DFT results

When the reaction Ge-O + HF → Ge-F + H-O of one molecule with one Ge-O bond in amorphous GeO2 (at one 1.77 Å bond picked for a low product, with the attacked Ge bonded to 4 O, and the leaving O to 2 Ge at an angle of 114° to the bond, in the product) is calculated with r2SCAN+rVV10 (remark: a learned potential made the glass), the d(Ge–O) between the attacked and leaving atoms is 3.03 Å, the distance between the attacked Ge and the F of the molecule is 1.72 Å, the internuclear distance r from the transferred H to the F of the attacking molecule is 3.47 Å and the O···H distance (leaving atom to transferred atom) is 0.98 Å.